Calculated properties

Within r²SCAN molecular dynamics, the O PKA in InGaZnO<sub>4</sub> (layered Ga/Zn-ordered structure (b < a < c), PKA bonded to 3 In and 1 Zn, 182-atom supercell at 0 K, recoil about 3° off [100], 60° from aiming at a bonded neighbour, passing 0.9 Å from the In atom 3.9 Å ahead, one trajectory after a 14.3 eV recoil) (remark: may depend on the k-points and the cell's size) is found to have a potential energy relative to the perfect crystal at 28.7 fs of 9.87 eV, a potential energy relative to the perfect crystal at 42.06 fs of 10.11 eV, a potential energy relative to the perfect crystal at 61.83 fs of 10.20 eV, a potential energy relative to the perfect crystal at 95.12 fs of 10.48 eV, a potential energy relative to the perfect crystal at 140.12 fs of 10.00 eV and a potential energy relative to the perfect crystal at 207.62 fs of 9.85 eV.
Within r2SCAN, the bound Cl–vacancy pair, with the vacancy on the V site, in VN (space group P-6m2) (Cl adjacent to 6 N and 3 V, including the cost of creating the vacancy, HCl as Cl source with H<sub>2</sub> as by-product, elemental reservoir for the removed V) (remark: not checked against measurements) is found to have a solution energy E<sub>sol</sub> excluding zero-point energy of 10.62 eV and a ZPE-corrected solution energy of 10.62 eV.
Within r2SCAN, near-interface O vacancy in HfO<sub>2</sub>/Ge(001) (2.3 Å inside the a-HfO<sub>2</sub> layer, measured from interface 2 at the lower Ge (001) face, site with 3 Hf neighbours) (remark: one site in one model; shallow levels aren't counted; a lower structure may be missing) is found to have a stable charge state throughout the Ge band gap of 2 e.
A surface Hf atom (bonded to 6 O, and to Br of the adsorbate; 1.8 Å below the adsorbate-free surface's top heavy atom) beside the adsorbed product of the step O-HfBr3* + H2O → O-HfBr2(OH)* + HBr (earlier: HfBr4 binds at O-H and loses Br as HBr) on OH-terminated m-HfO<sub>2</sub>(-111) (terminal OH: 2.3 nm⁻², bridging OH: 2.3 nm⁻²) (coverage = 0.76/nm2) was studied in PBEsol ΔSCF on r²SCAN+rVV10 geometries (remark: its lab check passed, but had no case like this; its calibration, in a metal, may not carry over; the product may have lower forms; less sure for a transition metal in a compound), where its binding energy E<sub>b</sub> of the hafnium 4f7/2 level with respect to the vacuum level of the surface without adsorbates (calibrated to one measured line) equals 21.08 eV.
A K-on-Ta substitution (K<sub>Ta</sub>) in TaN (space group P-6m2) was studied in RPBE on r²SCAN geometries (remark: not checked against measurements; a structure wasn't relaxed in its final electronic state), where its heat of solution of potassium (references: bulk K and bulk Ta) equals 6.96 eV.
A Pt-on-W substitution (Pt<sub>W</sub>) in WO<sub>3</sub> (space group P2<sub>1</sub>/c) was studied in HSE06 (remark: this charge state isn't settled), where its Pt–O nearest-neighbour bond length for charge +4 equals 1.89 Å, its Pt off-site displacement, q = +4 equals 0.44 Å, its Pt–O nearest-neighbour bond length for charge +1 equals 1.90 Å, its Pt off-site displacement, q = +1 equals 0.22 Å, its Pt–O nearest-neighbour bond length for charge 0 equals 1.89 Å and its Pt off-site displacement, q = 0 equals 0.26 Å.
Within G0W0 from r²SCAN + r²SCAN relaxation energies, Pt on Al's site in zinc-blende AlP (space group F-43m) (remark: spin-orbit coupling matters here, and is left out; less sure for a partly filled d or f shell; a charge may not be stable; not converged with the cell's size; not checked against measurements) is found to have an ε(2+/+) − E<sub>v</sub> of 0.35 eV.
Within r2SCAN, the F-43m phase of SiGe with Zn-for-Si substitution at 6.25% of the Si positions (doping level 1.5×10²¹ cm⁻³) (ordered-alloy model without spin-orbit coupling, periodic arrangement of neutral dopant atoms, undoped bulk r2SCAN cell dimensions) (remark: not checked against measurements) is found to have a Fermi level position below the VBM in a rigid-band model of the undoped host with the same number of holes of 0.673 eV and a Fermi-level density of states N(E<sub>F</sub>) for the same number of holes in rigid host bands of 7.8e+21 per eV per cm³.
a bilayer of GaSe-type Ga2SeTe (Se-Ga-Ga-Te from the bottom) on GaSe-type Ga2SeTe (Te-Ga-Ga-Se from the bottom) with its upper layer shifted 7/12 of the cell's long diagonal from AbbA AccA stacking (sites lettered from the bottom, anions in capitals, AbbA BaaB is at 1/3) was studied in r²SCAN+rVV10 (remark: not checked against measurements), where its ΔE w.r.t. AbbA BaaB stacking equals 6.78 meV per unit cell and its vdW gap d<sub>vdW</sub> (atomic plane to atomic plane) equals 3.280 Å.
Within harmonic transition-state theory on rev-vdW-DF2, the reaction Al(N(CH3)2)3* → Al(N(CH3)2)2* + N(CH3)2* on Al/Ni-terminated NiAl(110) precovered with 3.7 PF3 per nm² (1.64 nm² cell) (remark: this method missed its lab check on clean surfaces' barriers; the layer rearranges into a higher form than its reference, and a lower one may exist; may be too fast, as any rise to the separated fragments isn't counted) is found to have a log10(k<sub>f</sub>/s⁻¹) at 200 °C of 3.9, a log10(k<sub>f</sub>/s⁻¹) at 300 °C of 5.5 and a log10(k<sub>f</sub>/s⁻¹) at 400 °C of 6.6.
Within HSE06 on r²SCAN geometries, titanium on the silicon sublattice at the Si-core 30° Shockley partial dislocation in SiC (space group F-43m) (Burgers vector 1/6⟨112⟩, line along ⟨110⟩, glide plane (111), core structure: glide set, with its core atoms paired along the line, one defect per 12.3 Å of line) (remark: the same calculation in r2SCAN missed its lab check in Si) is found to have a defect–dislocation binding energy for q = 0, positive for attraction of 0.64 eV.
The reaction Si-O + H2S → Si-SH + H-O of one molecule with one Si-O bond in amorphous organosilicate dielectric (SiCOH) averaging 0.33 methyl groups per silicon atom (simulated as Si<sub>30</sub>C<sub>10</sub>O<sub>55</sub>H<sub>30</sub>) (for one representative 1.6 Å Si–O bond, attacked Si coordinated by 4 O, leaving O by 2 Si, Si–O–Si angle 145°) was studied in r²SCAN on r²SCAN+rVV10 geometries (remark: barely checked against measurements; the glass is a bond-switching model; probably about 0.2 eV too low, to judge by coupled cluster on molecules), where its barrier height ΔE‡ relative to the infinitely separated molecule and glass equals 2.78 eV and its reaction barrier measured from the molecule's most stable state beside the bond equals 2.86 eV.
Within r²SCAN+rVV10, Cs adatom on freestanding 1H-MoS<sub>2</sub> (monolayer) with one Mo atom substituted by Nb (at its adsorption site) (remark: this method missed its lab check) is found to have an out-of-plane distance from the centre plane of the sheet of 4.38 Å.
An O atom (bonded to 1 Si at 1.80 Å and 2 Al at 1.84 to 1.95 Å; 1.8 Å from the defect's centre; 1.6 Å into the amorphous Al2O3 from the interface) at a Si dangling bond (backed by two Si and one O) (charge +1; 0.1 Å into the Si from the interface) in a stack of (001)Si/Al<sub>2</sub>O<sub>3</sub> structure was studied in r²SCAN ΔSCF on HSE06 geometries (remark: atoms' shifts narrowly missed their lab check; one small model of the interface), where its E<sub>B</sub>(O 1s, with defect) − E<sub>B</sub>(O 1s, same atom without defect) equals 2.25 eV.
W_Sn-doped Zn<sub>2</sub>SnO<sub>4</sub> (P<sub>4122</sub>) at 12.5% site fraction, 1.5×10²¹ W/cm³ (periodic neutral impurities, r2SCAN lattice of the undoped host, spin-orbit coupling neglected) was studied in r2SCAN (remark: not checked against measurements; dopant states pin the Fermi level, so the carrier count is an estimate), where its centroid of the second-lowest majority-spin W d band in the conduction band, measured from the valence band maximum equals 3.44 eV, its bottom of the second-lowest W d level in the conduction band in the majority-spin channel, referenced to the valence band maximum equals 3.38 eV, its upper band edge of the 2nd-lowest W d level (majority spin) in the CB above the VB edge equals 3.49 eV, its occupation of the second-lowest majority-spin W d level in the CB equals 0.0 % and its W weight of the second-lowest majority-spin W d level in the CB equals 67 %.
Within r2SCAN, substitutional Cu on the Ga site at the Sb-core 90° Shockley partial in GaSb (space group F-43m) (Burgers vector 1/6⟨112⟩, line along ⟨110⟩, glide plane (111), core structure: glide set, with the double-period reconstruction, one defect per 17.3 Å of line) is found to have a nearest-neighbor distance of Cu in bulk, q = -2 of 2.51 Å and a Löwdin atomic charge on Cu in the bulk (q = -2) of 0.66 e.